Calculated properties

With ωB97X-D3(BJ), we obtain for gaseous Co2(CO)8⁻ (doublet, rearranged, anion of: dicobalt octacarbonyl) a distance between the Co atoms of 3.046 Å and a minimum internuclear distance r_min(Co–C) of 1.782 Å.